Computed values

With DFT (r2SCAN), we obtain for CaPtGe (Pnma) an energy width of the hyperbolic regime of 0.00 eV, a chroma in the L*a*b* color space of 19, a CIE L* of 76, a colour coordinate a* of 1, a CIE b* of 19 and a smallest principal plasma frequency ħω_p of 3.28 eV.

Calculations on Ga2BiAs (P-4m2) with r²SCAN+rVV10 yield an energy width of the hyperbolic regime of 0.00 eV, a chroma in the L*a*b* color space of 0.00, a CIE L* of 69, a colour coordinate a* of 0.00, a CIE b* of 0.00 and a solar absorptance of a flat surface of 58 %.

Calculations on D023 ZrAl3 with DFT (r2SCAN) yield an energy width of the hyperbolic regime of 0.00 eV, a CIE L* of 81, a colour coordinate a* of -1, a smallest principal plasma frequency ħω_p of 3.52 eV and a 250 nm reflectivity contrast between light polarizations of 2 points.

Calculations on Pt5Ga3 (Cmmm) with DFT (r2SCAN) yield an energy width of the hyperbolic regime of 0.00 eV, a chroma in the L*a*b* color space of 5, a CIE L* of 77, a colour coordinate a* of 0.00, a CIE b* of -5 and a smallest principal plasma frequency ħω_p of 3.40 eV.

Calculations on SrCaPt (Pnma) with DFT (r2SCAN) yield an energy width of the hyperbolic regime of 0.00 eV, a chroma in the L*a*b* color space of 27, a CIE L* of 81, a colour coordinate a* of -6, a CIE b* of 26 and a smallest principal plasma frequency ħω_p of 2.42 eV.

With DFT (r2SCAN), we obtain for LiSn (Pm-3m) an energy width of the hyperbolic regime of 0.00 eV, a chroma in the L*a*b* color space of 2, a CIE L* of 97, a colour coordinate a* of 0.00, a CIE b* of 2 and a smallest principal plasma frequency ħω_p of 9.21 eV.

Calculations on CaBeAs2 (P4/nmm) with r²SCAN+rVV10 yield an energy width of the hyperbolic regime of 1.69 eV, a chroma in the L*a*b* color space of 17, a CIE L* of 61, a colour coordinate a* of 15, a CIE b* of 9 and a smallest principal plasma frequency ħω_p of 0.48 eV.

Calculations on CaCdPb2 (P4/mmm) with DFT (r2SCAN) yield an energy width of the hyperbolic regime of 0.00 eV, a chroma in the L*a*b* color space of 6, a CIE L* of 89, a colour coordinate a* of 1, a CIE b* of 6 and a smallest principal plasma frequency ħω_p of 6.83 eV.